DFT results

[optB88-vdW] ZnO [R3m], neutral Zn vacancy (site 3 of 3), 24-atom cell, O-rich (remark: doubtful: it includes the strain energy of another functional's geometry): formation energy E_f = 2.27 eV
[PET-OMAD-S (machine-learned potential)] Mg-Au-Ag compound Mg3AuAg2 [P-3m1], neutral silver monovacancy (V_Ag) (site 1 of 3), 36-atom supercell, elemental reference states: formation energy E_f = 0.40 eV
[r²SCAN+SOC] Mg-La-Cu-Ga compound MgLaCu2Ga2 [C2/m], neutral lanthanum monovacancy (V_La), 24-atom supercell, elemental reference states (remark: doubtful: it includes the strain energy of another functional's geometry): formation energy E_f = 3.89 eV
[MACE-MPA-0 (machine-learned potential)] Ga4Al2N5P [Cm], neutral gallium-on-aluminum antisite defect (Ga_Al) (next to 4 N), 36-atom supercell, elemental reference states: formation energy E_f = 1.77 eV
[r²SCAN] Ga3AlP2Sb2 [Pm], neutral antimony monovacancy (V_Sb) (next to 1 Al and 3 Ga), 32-atom supercell, elemental reference states: formation energy E_f = 2.77 eV
[PET-OMat-S (machine-learned potential)] Mg-Rh-Au compound Mg2RhAu4 [I4/mmm], neutral gold-on-magnesium antisite defect (Au_Mg), 28-atom supercell, elemental reference states: formation energy E_f = 1.58 eV
[PET-OMAD-S (machine-learned potential)] Mg2Zn4S3Se3 [Pm], neutral native zinc interstitial (Zn_i), 24-atom supercell, elemental reference states: formation energy E_f = 2.61 eV
[r²SCAN] Ca-Y-Au compound Ca2Y2Au3 [R-3m], neutral yttrium monovacancy (V_Y), 28-atom supercell, elemental reference states: formation energy E_f = 1.87 eV
[GGA-PBEsol] lanthanum yttrium scandium oxide La2YScO6 [Pm], neutral oxygen monovacancy (V_O) (site 3 of 6), 30-atom supercell, elemental reference states: formation energy E_f = 6.23 eV
[GGA-PBEsol] Ca4Ag3Bi8 [P-4m2], neutral Ca vacancy (11-fold site), 30-atom cell, from the pure elements: formation energy E_f = 2.39 eV
[vdW-DF3-opt1] Ga5As2Sb3 [Cm], neutral arsenic monovacancy (V_As) (site 2 of 2), 30-atom supercell, elemental reference states (remark: doubtful: it includes the strain energy of another functional's geometry): formation energy E_f = 2.70 eV
[MACE-MPA-0 (machine-learned potential)] barium strontium zirconium oxide BaSr3Zr4O12 [Pm], neutral oxygen monovacancy (V_O) (site 3 of 8), 40-atom supercell, elemental reference states: formation energy E_f = 5.91 eV